Computed values

ZrO₂:Ba (Pca2₁, 3.12% cation-site substitution, 1.56% of O sites vacant for charge balance) ((001) thin film, in-plane biaxial strain -2%, one Zr₃₁BaO₆₃ quasirandom supercell, homogeneous ferroelectric switching along the Pbcm path in which O²⁻ penetrates the cation planes) was studied in r²SCAN+rVV10, where its mean travel of the anions relative to the cations equals 0.652 Å and its effective charge of an anion over its travel equals -1.97 e. ZrO₂:Sr (Pca2₁, 3.12% cation-site substitution, 1.56% of O sites vacant for charge balance) ((111) thin film, in-plane biaxial strain +3%, one Zr₃₁SrO₆₃ quasirandom supercell, homogeneous ferroelectric switching along the polar/spacer layer-exchange path) was studied in r²SCAN+rVV10, where its mean travel of the anions relative to the cations equals 0.442 Å and its effective charge of an anion over its travel equals -1.97 e. Within r²SCAN+rVV10, hafnium-doped wurtzite GaN (6.25% of the cation sites) with 2.08% compensating cation vacancies (no applied stress, one quasirandom Ga₄₄Hf₃N₄₈ supercell, single-domain homogeneous reversal by way of the h-BN-type structure) is found to have a mean travel of the anions relative to the cations of 1.243 Å and an effective charge of an anion over its travel of -2.97 e. HfO₂:Ba (Pca2₁, 3.12% cation-site substitution, 1.56% of O sites vacant for charge balance) ((111)-oriented film at -3% epitaxial strain, biaxial, one Hf₃₁BaO₆₃ special quasirandom structure, uniform switching through the t-phase) was studied in r²SCAN+rVV10 (remark: the tetragonal structure is no minimum here, so the path may pass by others), where its mean travel of the anions relative to the cations equals 0.591 Å and its effective charge of an anion over its travel equals -1.94 e. polar orthorhombic (Pca2_1) Hf₀.₅Zr₀.₅O₂, Al on 3.12% of cation sites, Ga on 3.12% of cation sites, compensating O vacancies on 1.56% of O sites (stress-free, single Hf₁₅Zr₁₅AlGaO₆₃ special quasirandom structure, collective polarization reversal through the nonpolar tetragonal intermediate) was studied in r²SCAN+rVV10 (remark: the tetragonal structure is distorted), where its mean travel of the anions relative to the cations equals 0.476 Å and its effective charge of an anion over its travel equals -1.96 e. Within r²SCAN+rVV10, Pca2₁ Hf₀.₅Zr₀.₅O₂ with 6.25% Ce on the cation sites ((111)-oriented film at -2% epitaxial strain, biaxial, one Hf₁₅Zr₁₅Ce₂O₆₄ special quasirandom structure, uniform switching through the t-phase) is found to have a mean travel of the anions relative to the cations of 0.589 Å and an effective charge of an anion over its travel of -1.96 e. Within r²SCAN+rVV10, Pca2₁ ZrO₂ with 18.8% Ce on the cation sites (unstressed, one Zr₂₆Ce₆O₆₄ SQS, uniform polarization inversion, SA-type oxygen displacement across the cation planes, Pbcm structure on the path) is found to have a mean travel of the anions relative to the cations of 0.813 Å and an effective charge of an anion over its travel of -2.03 e. polar o-Hf₀.₅Zr₀.₅O₂ (Pca2_1) with a cation sublattice that is 12.5% Nb and 3.12% vacant, the vacancies compensating the Nb (all stresses relaxed to zero, one SQS model Zr₁₄Hf₁₃Nb₄O₆₄, homogeneous (not domain-wall) switching with polar and spacer layers swapped) was studied in r²SCAN+rVV10, where its mean travel of the anions relative to the cations equals 0.596 Å and its effective charge of an anion over its travel equals -1.96 e. HfO₂:Cd (Pca2₁, 6.25% cation-site substitution, 3.12% of O sites vacant for charge balance) (stress-free, single Hf₃₀Cd₂O₆₂ special quasirandom structure, collective polarization reversal through the nonpolar tetragonal intermediate) was studied in r²SCAN+rVV10 (remark: the tetragonal structure is distorted), where its mean travel of the anions relative to the cations equals 0.509 Å and its effective charge of an anion over its travel equals -1.94 e. zirconium-doped Pca2_1 HfO₂ (50% of cation sites) with the dopants filling neighbouring cation planes perpendicular to the polar c axis successively (tetragonal-phase-mediated homogeneous ferroelectric switching, Hf₁₆Zr₁₆O₆₄ supercell, zero external stress) was studied in r²SCAN+rVV10, where its mean travel of the anions relative to the cations equals 0.573 Å and its effective charge of an anion over its travel equals -1.96 e. Within r²SCAN+rVV10, Pca2₁ Hf₀.₅Zr₀.₅O₂ with 6.25% Ti on the cation sites ((111) thin film, in-plane biaxial strain -3%, one Hf₁₅Zr₁₅Ti₂O₆₄ quasirandom supercell, homogeneous ferroelectric switching along the polar/spacer layer-exchange path) is found to have a mean travel of the anions relative to the cations of 0.616 Å and an effective charge of an anion over its travel of -1.97 e. polar orthorhombic (Pca21) ZrO2 with Ti on 6.25% of the cation sites ((111) film at +3% biaxial strain, one quasi-random Zr30Ti2O64 cell, uniform polarization reversal through the tetragonal structure) was studied in r²SCAN+rVV10 (remark: the polar phase is strongly distorted), where its mean travel of the anions relative to the cations equals 0.425 Å and its effective charge of an anion over its travel equals -1.94 e. polar orthorhombic (Pca21) HfO₂ ((001) film, -3% biaxial strain, homogeneous switching with exchange of the polar and spacer layers) was studied in r²SCAN+rVV10, where its mean travel of the anions relative to the cations equals 0.616 Å and its effective charge of an anion over its travel equals -2.05 e. Within r²SCAN+rVV10, polar o-HfO₂ co-doped on the cation sublattice with La (12.5%) and W (6.25%) (all stresses relaxed to zero, one SQS model Hf₂₆La₄W₂O₆₄, homogeneous (not domain-wall) switching with polar and spacer layers swapped) is found to have a mean travel of the anions relative to the cations of 0.498 Å and an effective charge of an anion over its travel of -1.96 e. ZrO₂:Ca (Pca2₁, 3.12% cation-site substitution, 1.56% of O sites vacant for charge balance) (all stresses relaxed to zero, one SQS model Zr₃₁CaO₆₃, homogeneous (not domain-wall) switching with polar and spacer layers swapped) was studied in r²SCAN+rVV10, where its mean travel of the anions relative to the cations equals 0.536 Å and its effective charge of an anion over its travel equals -1.97 e. Within r²SCAN+rVV10, Hf₀.₅Zr₀.₅O₂:Dy (Pca2₁, 6.25% cation-site substitution, 1.56% of O sites vacant for charge balance) (stress-free, single Hf₁₅Zr₁₅Dy₂O₆₃ special quasirandom structure, collective polarization reversal through the nonpolar tetragonal intermediate) is found to have a mean travel of the anions relative to the cations of 0.535 Å and an effective charge of an anion over its travel of -1.96 e. Within r²SCAN+rVV10, Pca2₁ Hf₀.₅Zr₀.₅O₂ with 9.38% Ce on the cation sites (unstressed, one Zr₁₅Hf₁₄Ce₃O₆₄ SQS, uniform polarization inversion, SA-type oxygen displacement across the cation planes, Pbcm structure on the path) is found to have a mean travel of the anions relative to the cations of 0.732 Å and an effective charge of an anion over its travel of -2.04 e. Hf₀.₅Zr₀.₅O₂:La (Pca2₁, 6.25% cation-site substitution, 1.56% of O sites vacant for charge balance) ((111) thin film, in-plane biaxial strain 0%, one Hf₁₅Zr₁₅La₂O₆₃ quasirandom supercell, homogeneous ferroelectric switching along the Pbcm path in which O²⁻ penetrates the cation planes) was studied in r²SCAN+rVV10, where its mean travel of the anions relative to the cations equals 0.697 Å and its effective charge of an anion over its travel equals -2.03 e. HfO₂:Cd (Pca2₁, 9.38% cation-site substitution, 4.69% of O sites vacant for charge balance) (unstressed, one Hf₂₉Cd₃O₆₁ SQS, uniform polarization inversion, SA-type oxygen displacement across the cation planes, Pbcm structure on the path) was studied in r²SCAN+rVV10 (remark: includes an atom's hop to another site), where its mean travel of the anions relative to the cations equals 0.748 Å and its effective charge of an anion over its travel equals -2.01 e. Within r²SCAN+rVV10, polar orthorhombic (Pca21) Hf0.5Zr0.5O2 with Sc on 3.12% of the cation sites and Ta on 3.12% of the cation sites (stress-free, one quasi-random Hf15Zr15ScTaO64 cell, uniform polarization reversal with the polar and spacer layers swapping roles) is found to have a mean travel of the anions relative to the cations of 0.571 Å and an effective charge of an anion over its travel of -1.96 e. Within r²SCAN+rVV10, HfO₂:Ca (Pca2₁, 3.12% cation-site substitution, 1.56% of O sites vacant for charge balance) ((001) thin film, in-plane biaxial strain +1%, one Hf₃₁CaO₆₃ quasirandom supercell, homogeneous ferroelectric switching along the Pbcm path in which O²⁻ penetrates the cation planes) is found to have a mean travel of the anions relative to the cations of 0.703 Å and an effective charge of an anion over its travel of -2.05 e. Within r²SCAN+rVV10, neodymium-doped wurtzite AlN (16.7% of cation sites) (no applied stress, one quasirandom Al₄₀Nd₈N₄₈ supercell, single-domain homogeneous reversal by way of the h-BN-type structure) is found to have a mean travel of the anions relative to the cations of 1.200 Å and an effective charge of an anion over its travel of -2.97 e. polar orthorhombic (Pca2_1) HfO₂, La on 6.25% of cation sites, Ce on 3.12% of cation sites, compensating O vacancies on 1.56% of O sites (stress-free, single Hf₂₉La₂CeO₆₃ special quasirandom structure, collective polarization reversal through the nonpolar tetragonal intermediate) was studied in r²SCAN+rVV10 (remark: the tetragonal structure is distorted), where its mean travel of the anions relative to the cations equals 0.516 Å and its effective charge of an anion over its travel equals -1.94 e. HfO₂:Sr (Pca2₁, 3.12% cation-site substitution, 1.56% of O sites vacant for charge balance) ((111) thin film, in-plane biaxial strain -2%, one Hf₃₁SrO₆₃ quasirandom supercell, homogeneous ferroelectric switching along the polar/spacer layer-exchange path) was studied in r²SCAN+rVV10, where its mean travel of the anions relative to the cations equals 0.558 Å and its effective charge of an anion over its travel equals -1.95 e. Within r²SCAN+rVV10, indium-doped wurtzite AlN (16.7% of cation sites) (no applied stress, one quasirandom Al₄₀In₈N₄₈ supercell, single-domain homogeneous reversal by way of the h-BN-type structure) is found to have a mean travel of the anions relative to the cations of 1.218 Å and an effective charge of an anion over its travel of -2.97 e. ZrO₂:Ga (Pca2₁, 12.5% cation-site substitution, 3.12% of O sites vacant for charge balance) (unstressed, one Zr₂₈Ga₄O₆₂ SQS, uniform polarization inversion, SA-type oxygen displacement across the cation planes, Pbcm structure on the path) was studied in r²SCAN+rVV10 (remark: the polar phase is strongly distorted; includes an atom's hop to another site), where its mean travel of the anions relative to the cations equals 0.841 Å and its effective charge of an anion over its travel equals -2.00 e. Within r²SCAN+rVV10, polar orthorhombic (Pca2_1) Hf₀.₅Zr₀.₅O₂, La on 3.12% of cation sites, Ga on 3.12% of cation sites, compensating O vacancies on 1.56% of O sites (unstressed, one Hf₁₅Zr₁₅LaGaO₆₃ SQS, uniform polarization inversion, SA-type oxygen displacement across the cation planes, Pbcm structure on the path) is found to have a mean travel of the anions relative to the cations of 0.699 Å and an effective charge of an anion over its travel of -2.03 e. Pca2₁ ZrO₂ with 6.25% Si on the cation sites ((001) thin film, in-plane biaxial strain -3%, one Zr₃₀Si₂O₆₄ quasirandom supercell, homogeneous ferroelectric switching along the polar/spacer layer-exchange path) was studied in r²SCAN+rVV10, where its mean travel of the anions relative to the cations equals 0.567 Å and its effective charge of an anion over its travel equals -2.03 e. Pca2₁ HfO₂ with 6.25% Al on cation sites and compensating vacancies on 1.56% of O sites, dopants filling adjacent cation planes perpendicular to the b axis in turn (tetragonal-phase-mediated homogeneous ferroelectric switching, Hf₃₀Al₂O₆₃ supercell, zero external stress) was studied in r²SCAN+rVV10, where its mean travel of the anions relative to the cations equals 0.495 Å and its effective charge of an anion over its travel equals -1.93 e. Within r²SCAN+rVV10, lutetium-doped wurtzite GaN (33.3% of cation sites) (no applied stress, one quasirandom Ga₃₂Lu₁₆N₄₈ supercell, single-domain homogeneous reversal by way of the h-BN-type structure) is found to have a mean travel of the anions relative to the cations of 1.183 Å and an effective charge of an anion over its travel of -3.02 e. Within r²SCAN+rVV10, wurtzite ZnO with Sr on 4.17% of the cation sites (stress-free, one quasi-random Zn46Sr2O48 cell, uniform polarization reversal through the layered hexagonal structure) is found to have a mean travel of the anions relative to the cations of 1.245 Å and an effective charge of an anion over its travel of -2.00 e. Within r²SCAN+rVV10, polar orthorhombic (Pca21) HfO2 with Be on 3.12% of the cation sites and compensating vacancies on 1.56% of the O sites (stress-free, one quasi-random Hf31BeO63 cell, uniform polarization reversal with the polar and spacer layers swapping roles) is found to have a mean travel of the anions relative to the cations of 0.503 Å and an effective charge of an anion over its travel of -1.99 e.